First-principles data

COOH adsorbed on Rh(111)
functional: rev-vdW-DF2
shortest adsorbate-to-substrate O–Rh bond distance: 2.14 angstrom
shortest adsorbate-to-substrate C–Rh bond distance: 1.97 angstrom
longest oxygen-carbon bond length in the adsorbate: 1.34 angstrom
intramolecular O–H bond length of the adsorbed species: 0.98 angstrom